compound  system  theory  remark  log10 of the equilibrium site occupancy (fraction of sites) by the intact molecule at 250 °C, neglecting reactions
OH-terminated amorphous SiO₂ (4.1 OH nm⁻²)  bis(cyclopentadienyl)ruthenium adsorbed on a full inhibitor layer of bis(dimethylamino)dimethylsilane (bound by SiMe2(NMe2)2 + H* → SiC4H12N* + C2H7N; 2.1 per nm²), less one molecule per cell,, at a gas pressure of 10 Pa, in a 1.45 nm² simulation cell  transition-state theory on optB88-vdW//r2SCAN+rVV10  not checked against measurements; one patch of a glass that a learned potential made; the reference layer relaxed to a lower form; the slab has a lower form; with estimated vibrations  -4.0